Computed values

Q: What does HSE06 hybrid DFT give for Fe on Ga's site next to In on Ga's site in wurtzite GaN (P63mc) (charge +1, spin 2, about Cs symmetry, nucleus: In with 4 N at 2.09 to 2.16 Å, part of the defect, 3.2 Å from the atom with the most spin) (remark: the isotropic part lacks core polarization)?
A: The smallest-magnitude principal component of the indium-115 hyperfine interaction is 32.3 MHz, the A(¹¹⁵In) principal value (second largest in magnitude) is 33.2 MHz and the largest-magnitude principal component of the indium-115 hyperfine interaction is 34.0 MHz.